TiN(111) with a complete layer of O on the next layer's N sites and H on every third O, carrying the product of O-H* + MoO2Br2 → O-MoO2Br* + HBr, reaction MoO2Br* + H2 → MoHO2* + HBr, 0.93 nm² supercell by RPBE//r²SCAN+rVV10 (remark: not checked against measurements; a lower path may exist; a structure isn't fully relaxed) -> saddle-point energy relative to the isolated reactants 1.93 eV
amorphous SiO2 with 4.1×10¹⁴ OH/cm², reaction [C4H12NSi]* + RuCpEt(CO)2 → [C4H12NSi]Ru(C5H5)Et(CO)* + CO (RuCpEt(CO)2 = dicarbonyl(cyclopentadienyl)(ethyl)ruthenium) at a full inhibitor layer of bis(dimethylamino)dimethylsilane (bound by SiMe2(NMe2)2 + H* → SiC4H12N* + C2H7N; 2.1 per nm²), 1.45 nm² supercell by optB88-vdW//r²SCAN+rVV10 (remark: not checked against measurements; from a constrained structure, not a true saddle; one patch of a glass that a learned potential made; the slab has a lower form) -> saddle-point energy relative to the isolated reactants 1.59 eV, E_a from the adsorbed state 2.60 eV
bare W(110), reaction [C6H6N]* + Hf(MeCp)2Me(OMe) → Me* + [C6H6N]Hf(MeCp)2(OMe)* (Hf(MeCp)2Me(OMe) = methoxo(methyl)bis(methylcyclopentadienyl)hafnium) at a full inhibitor layer of aniline (bound by aniline → C6H6N* + ½ H2; 2.7 per nm²), 1.48 nm² cell by r²SCAN+rVV10 (remark: not checked against measurements; an unconfirmed saddle) -> saddle-point energy relative to the isolated reactants 0.42 eV, E_a from the adsorbed state 1.42 eV
amorphous HfO2 with 6.7×10¹⁴ OH/cm², reaction O-H* + Hf(NMe2)4 → O-Hf(NMe2)3* + HNMe2 (Hf(NMe2)4 = tetrakis(dimethylamido)hafnium) at a full inhibitor layer of (3-aminopropyl)triethoxysilane (bound by APTES + H* → SiC7H18NO2* + C2H6O; 1.7 per nm²), 1.19 nm² supercell by ωB97M-V//r²SCAN+rVV10 (remark: not checked against measurements; from a constrained structure, not a true saddle; one patch of a glass that a learned potential made; the true top may be higher) -> saddle-point energy relative to the isolated reactants 0.38 eV, E_a from the adsorbed state 1.42 eV
bare (010) surface plane of NiSi (Pnma indexing, shortest cell edge along b), reaction Ru(EtCp)2 → Ru(EtCp)* + EtCp* (Ru(EtCp)2 = bis(ethylcyclopentadienyl)ruthenium) at a full inhibitor layer of butanethiol (bound by BuSH → C4H9S* + H*; 4.4 per nm²), less one molecule per cell,, 1.13 nm² supercell by r²SCAN+rVV10 (remark: not checked against measurements; from a constrained structure, not a true saddle; the reference layer relaxed to a lower form; the slab has a lower form) -> saddle-point energy relative to the isolated reactants 3.62 eV, E_a from the adsorbed state 4.26 eV, change in transition-state energy due to the inhibitor (inhibited − uninhibited, most favorable site on each) 5.51 eV
amorphous Al2O3 with 7.2 OH per nm², reaction O-H* + MoCl5 → O-MoCl4* + HCl at a full inhibitor layer of phenylphosphonic acid (bound by PhPO3H2 + OH* → PC6H6O3* + H2O; 3.6 per nm²), less one molecule per cell,, 1.11 nm² cell by rev-vdW-DF2//r²SCAN+rVV10 (remark: not checked against measurements; one patch of a glass that a learned potential made; the slab has a lower form) -> saddle-point energy relative to the isolated reactants 0.36 eV, E_a from the adsorbed state 1.22 eV, change in transition-state energy due to the inhibitor (inhibited − uninhibited, most favorable site on each) 1.37 eV, reaction energy from the separated reactants to the adsorbed products 0.23 eV, reaction energy to the fully separated products, referenced to the separated reactants -0.35 eV
amorphous InGaZnO4 with 6.9×10¹⁴ OH/cm², reaction O-H* + Hf(OtBu)4 → O-Hf(OtBu)3* + tBuOH (Hf(OtBu)4 = tetrakis(tert-butoxo)hafnium), 2.33 nm² supercell by r²SCAN+rVV10 (remark: this method missed its lab check on barriers; one patch of a glass that a learned potential made; the slab has a lower form) -> saddle-point energy relative to the isolated reactants -2.48 eV
clean (110) facet of Ta, reaction MoF6 → MoF4* + F* + F* (in which further bonds part too), 1.23 nm² supercell by optB88-vdW//r²SCAN+rVV10 (remark: r2SCAN+rVV10 missed its lab check on barriers; a higher saddle may lie on the way; a lower path may exist; from a constrained structure, not a true saddle; its electronic state is in doubt; other bonds change too; the path was followed in a higher electronic state) -> saddle-point energy relative to the isolated reactants -3.39 eV